Q: What does PW91 give for GeBi2Se2Te2 [R3m, rhombohedral]?
A: The ΔEf is -0.06 eV per atom.

Experimentally, ScCl3 (R-3) has a formation enthalpy of -925.1 kJ/mol (298 K).
Task: estimate the rev-vdW-DF2 result for scandium trichloride [P63/m, hexagonal] (remark: doubtful: it includes the strain energy of another functional's geometry).
Answer: ΔEf -2.29 eV per atom

Q: What does PBE give for TiZrS4 [P-3m1] (remark: doubtful: it includes the strain energy of another functional's geometry)?
A: The ΔEf is -1.46 eV per atom.

Q: What does MACE-MPA-0 (machine-learned potential) give for GaTaSe4 [P2/m] (remark: doubtful: it includes the strain energy of another functional's geometry)?
A: The ΔEf is -0.55 eV per atom.

Q: What does LDA give for MoNbVSi6 [P2] (remark: doubtful: it includes the strain energy of another functional's geometry)?
A: The ΔEf is -0.56 eV per atom.

Q: What does PBE+D3 give for AlGa4NAs4 [I-4m2, tetragonal]?
A: The ΔEf is -0.29 eV per atom.

Q: What does PET-OMat-S (machine-learned potential) give for Ir2ReYSi2 [Cmmm, orthorhombic]?
A: The ΔEf is -0.66 eV per atom.

Q: What does AM05 give for ordered Hg0.8Zn0.2Te [I-4m2, tetragonal]?
A: The ΔEf is -0.19 eV per atom.

Task: estimate the PBE result for Co2CSe [Pmn21, orthorhombic].
Answer: ΔEf 0.15 eV per atom

Task: estimate the r²SCAN result for Cd2Pb3Se2Te3 [Cm].
Answer: ΔEf -0.47 eV per atom

Q: What does LDA give for ordered Sn0.5Si0.5C [P3m1, trigonal]?
A: The ΔEf is 0.45 eV per atom.

Task: estimate the PBE+U result for Fe3Ca2O5 [C2/m, monoclinic].
Answer: ΔEf -2.15 eV per atom

Task: estimate the PBE result for AlCuNiW [P4mm, tetragonal].
Answer: ΔEf -0.12 eV per atom

Task: estimate the PBE result for NbBiSr4O8 [C2/m, monoclinic].
Answer: ΔEf -2.46 eV per atom

Task: estimate the PBE result for AlB2P3 [R32, rhombohedral].
Answer: ΔEf 0.10 eV per atom

Task: estimate the r2SCAN+rVV10 result for ordered ZrTa0.5Nb0.5N2 [Pmm2, orthorhombic].
Answer: ΔEf -1.67 eV per atom